scalar-relativistic r2SCAN run on free pair of neutral beryllium and neon atoms, pair energy minus the sum of the isolated-atom energies, lowest state found (remark: not checked against measurements) finished: V(r = 0.05 Å) = 8351.6 eV, V(r = 0.07 Å) = 5364.9 eV, V(r = 0.1 Å) = 3234.6 eV, V(r = 0.125 Å) = 2289.0 eV, V(r = 0.15 Å) = 1687.0 eV, V(r = 0.2 Å) = 995.3 eV
r2SCAN+rVV10 run on Mo monomer on bare NiAl(110) (remark: this method missed its lab check on metal adatoms; functionals disagree on its spin) finished: adsorption energy relative to the free atom (negative = bound) = -2.831 eV
rev-vdW-DF2 run on adsorbate-free monoclinic WO3(001) surface, ordered monolayer of the alcohol C12H26O (R-OH → RO* + H*, R = dodecyl, H* on a surface anion) (remark: not checked against measurements; a small difference, which magnifies errors; at one density or more, protons moved, so the layer isn't quite the equation's product) finished: reaction energy per additional molecule as coverage goes from 1.84 to 3.69 nm⁻² (negative if favourable) = -2.4 eV
r2SCAN+rVV10//rev-vdW-DF2 run on SiF3CH3* dissociation to CH3* + SiF3* on CoSi2(111)-Si (remark: not checked against measurements) finished: reaction energy relative to isolated adsorbed species, without coadsorbate interactions = -0.71 eV
CCSD(T)//ωB97X-D3(BJ) run on the gas-phase dissociation GaCl2(OH) → GaCl(OH) + Cl (remark: not checked against measurements) finished: bond dissociation energy (BDE) at 0 K = 4.24 eV
transition-state theory on optB88-vdW//r2SCAN+rVV10 run on amorphous SiO2 with 4.1 OH per nm², reaction O-H* + SiH(NMe2)3 → O-SiH(NMe2)2* + HNMe2 (SiH(NMe2)3 = tris(dimethylamino)silane) at a full inhibitor layer of (dimethylamino)trimethylsilane (bound by SiMe3(NMe2) + H* → SiC3H9* + C2H7N; 2.8 per nm²), less one molecule per cell,, 1.45 nm² cell, gas at 10 Pa (remark: not checked against measurements; a higher saddle may lie on the way; an unconfirmed saddle; one patch of a glass that a learned potential made; the by-product is still bonded; the slab has a lower form; with estimated vibrations) finished: log10 of the reverse rate constant in s⁻¹ at 250 °C = 8.3
r2SCAN + a Boltzmann size-effect model run on PdLa in Cmcm, (111)-oriented single crystal, current in the (111) plane at 90° to [1-10], completely diffuse boundary scattering at the surfaces (remark: not checked against measurements; its bulk resistivity comes from a calculation that missed its lab check) finished: resistivity of a 5 nm wide square wire at 295 K = 42.6 μΩ cm, resistivity of a 10 nm wide square wire at 295 K = 30.9 μΩ cm, resistivity of a 20 nm wide square wire at 295 K = 25.1 μΩ cm
PBEsol on HSE06 geometries run on diamond cubic Si in Fd-3m, zinc at a substitutional site paired with copper in an interstitial position, charge +1, spin 1, about C3v symmetry, nucleus: Zn with 4 Si at 2.27 to 2.56 Å and 1 Cu at 2.34 Å, part of the defect, 2.55 Å from the atom with the most spin (remark: the ground state is unsure; probably depends on the cell's size) finished: quadrupole coupling constant of ⁶⁷Zn = -37.3 MHz, local spin population from Voronoi analysis = 0.123 electrons
r2SCAN+rVV10 run on wurtzite AlN with B on 16.7% of the cation sites and Lu on 16.7% of the cation sites, stress-free, one quasi-random Al32B8Lu8N48 cell finished: Bader charge of Al (average) = 2.49 e, Bader charge of B (average) = 2.23 e, Bader charge of Lu (average) = 1.93 e, Bader charge of N (average) = -2.35 e
LAK + Boltzmann transport with a constant mean free path run on B2 AgSc, after r2SCAN structural relaxation (remark: not checked against measurements) finished: Δρ_⊥/ρ_0 (orbital, averaged over three axes, Bλ = 100 T·nm) = 1.0 %, Δρ_⊥/ρ_0 (orbital, averaged over three axes, Bλ = 1000 T·nm) = 21 %, orbital contribution to the longitudinal magnetoresistance at Bλ = 100 T nm, averaged over x, y and z = 0.28 %, orbital contribution to the longitudinal magnetoresistance at Bλ = 1000 T nm, averaged over x, y and z = 5.5 %
r2SCAN+rVV10//PBE0-D3(BJ) run on the gas-phase reaction Al(CH3O)I2 → AlHI2 + HCHO (remark: not checked against measurements) finished: reaction enthalpy at 298 K = 226.1 kJ/mol
ωB97X-D3(BJ) run on transition state of the gas-phase oxidative addition Ru(C2H5)Cp(CO) + CH3OH → RuH(C2H5)(CH3O)Cp(CO), along the singlet reaction coordinate finished: abs(ν_imag) = 964 cm^-1, total Hirshfeld charge of the reactant 1 fragment = 0.21 e
rev-vdW-DF2 run on CH3CH* → CH2CH* + H* on Pt(111) (remark: not checked against measurements) finished: reaction energy relative to isolated adsorbed species, without coadsorbate interactions = -0.23 eV
r2SCAN+rVV10 run on β-Si3N4(0001) with a mixed termination of 6.0 NH2 nm⁻² and 6.0 NH nm⁻², etch step (*N)2(*NH)Si(CH3) + HF(g) → (*N)2SiF(CH3)···*NH2 (HF adding across the Si-N back bond (to *NH)), computational cell spanning 1.50 nm² in the surface plane (remark: charges from the smooth valence density) finished: total Bader charge of the gas-derived atoms at the transition state = -0.30 e, combined Bader charge of the atoms originally in the gas phase, with the products still adsorbed = -0.38 e
PBE0-D3(BJ)//ωB97X-D3(BJ) run on splitting of a free RhOF2 molecule into neutral RhOF and F fragments (remark: not checked against measurements) finished: bond dissociation energy (BDE) at 0 K = 3.31 eV
r2SCAN + spin-orbit coupling run on AuCu3-type Pd3Y, after r2SCAN structural relaxation finished: ballistic-limit conductance per cross-sectional area, current crossing the (001) plane = 0.419 ×10¹⁵ S/m², ballistic-limit conductance per cross-sectional area, current crossing the (110) plane = 0.450 ×10¹⁵ S/m², ballistic-limit conductance per cross-sectional area, current crossing the (111) plane = 0.478 ×10¹⁵ S/m²
HISS run on Si dangling bond (back-bonded to one Ge, one O and one Si) with added F near the interface between HfO2/SiO2 and Si0.75Ge0.25(001) strained to the Si lattice, distance into Si0.75Ge0.25 from interface 1: 0.6 Å (upper (001) face of Si0.75Ge0.25, SiO2 overlayer) (remark: one site in one model; the site was built around H, so may be tight; a lower structure may be missing; not checked against measurements) finished: final-minus-initial energy of the passivation reaction, exchanging atoms with molecular F2, at E_F = E_v + E_g/2 of Si0.75Ge0.25 = -5.44 eV, passivation reaction energy (negative if exothermic) from HF, releasing 1/2 H2 (Fermi level at mid-gap of Si0.75Ge0.25) = -2.40 eV
r2SCAN+rVV10 run on bare Cu(111), reaction Hf(OtBu)4 → Hf(OtBu)3* + OtBu* (Hf(OtBu)4 = tetrakis(tert-butoxo)hafnium) at a full inhibitor layer of acetylacetone (enol) (bound by Hacac → C5H7O2* + ½ H2; 2.7 per nm²), 1.48 nm² cell (remark: an unconfirmed saddle; the inhibitors move aside, over an unknown barrier) finished: reacting Hf-O distance at the transition state = 3.08 Å, reacting O-Cu distance at the transition state = 1.96 Å
scalar-relativistic PBE0 run on an isolated pair of neutral Pd and Bi atoms, lowest electronic state found, head-on collision, by centre-of-mass energy (remark: not checked against measurements) finished: turning-point distance for a collision energy of 300 eV = 1.018 Å, turning-point distance for a collision energy of 1000 eV = 0.763 Å, turning-point distance for a collision energy of 3000 eV = 0.560 Å
r2SCAN-D4//ωB97X-D3(BJ) run on gas-phase dissociative electron attachment e⁻ + GaMe3(SMe2) → GaMe2(SMe2) + CH3⁻ (remark: not checked against measurements) finished: thermochemical onset at 0 K = 3.11 eV
TASK on r2SCAN geometries run on Bi-substituted 3C-SiC (F-43m, 1.56% of the Si sublattice, dopant concentration 7.6×10²⁰ cm⁻³), periodic charge-neutral doping, pristine r2SCAN lattice constants, SOC not included (remark: the same calculation in HSE06 missed its lab check) finished: optical mass for the same number of electrons added to the frozen bands of the undoped host = 0.322 m0, unscreened plasma frequency ħω_p (rigid-band model of the undoped host, same electron density) = 1.80 eV
HSE06 on r2SCAN+rVV10 geometries run on P21/c HfO2 with 3.12% of the cations replaced by Ca, charge-balanced by O vacancies at 1.56% site concentration, cell and ions relaxed to zero stress, single Hf31CaO63 SQS cell (remark: not checked against measurements) finished: ΔE_HOMO relative to the polar Pca2_1 phase, aligned at the anions = 0.04 eV, conduction-band-minimum shift from the polar Pca21 phase's value, anion-aligned = 0.23 eV
r2SCAN+rVV10 run on a free-standing (111) film of 2 cation layers cut from polar orthorhombic (Pca21) ZrO2, polar axis c, with 4 H2O taken up on each face per 46 Å² cell (remark: not checked against measurements; some molecules are loosely bound and turn easily; sensitive to the arrangement of H; the k-mesh can miss a band edge) finished: IE (positive polar face) = 5.78 eV, ionization energy of the negative polar surface = 6.08 eV, electron affinity of the positive polar surface = 1.33 eV, electron affinity E_vac − E_C on the side with negative bound polarization charge = 1.63 eV, calculated VBM–CBM gap (counting any surface states) = 4.45 eV
RPBE + Boltzmann transport run on alpha-Ti (remark: the lattice has imaginary phonons at 295 K in one or more functionals; the mean free path is too short for Boltzmann transport to be reliable) finished: a-axis phonon-limited resistivity at 295 K = 45.0 μΩ cm, phonon-limited electrical resistivity along c at 295 K = 45.3 μΩ cm, direction-averaged phonon-limited resistivity at 295 K = 45.1 μΩ cm